First-principles data

(001) Bi2PtAuO7 surface [Imma, orthorhombic] by r2SCAN meta-GGA -> E_vac − EF 4.93 eV
ScWC2 [R-3m, rhombohedral] by phonons alone in r2SCAN, at 300 K -> mean free path of conduction electrons at 300 K with the r2SCAN meta-GGA 1.6 nm